First-principles data

pyrochlore dysprosium dititanate was studied in r²SCAN, where its volume equals 12 Å³ per atom.
Within r²SCAN, beta-salt of tartar is found to have an electronic permittivity of 2.29, a lowest optical vibration at Γ of 61 cm⁻¹ and a highest vibration at Γ, with the longitudinal shift of 1513 cm⁻¹.
Within r²SCAN+rVV10, Nb2SbO7F in Cmmm is found to have a net magnetic moment of 0.0 μB per atom.
Within r²SCAN+rVV10, WVLiO6 in No. 8 is found to have a net magnetic moment of 0.0 μB per atom.
Within r²SCAN, Sn2RhCa in No. 63 is found to have a volume of 22 Å³ per atom.
Be4P2Te in No. 119 was studied in HSE, where its calculated least direct gap equals 1.68 eV, its density equals 3.46 g/cm³ and its energy above competing phases equals 53 meV/atom.
Ni2FeP2 in No. 115 was studied in r²SCAN, where its density equals 6.66 g/cm³, its energy above competing phases equals 115 meV/atom, its cohesive energy equals 4.53 eV/atom and its states at Fermi level equals 0.19 per eV per atom.
Within HSE, MgAcGeH in No. 187 is found to have a formation energy of -0.7 eV per atom.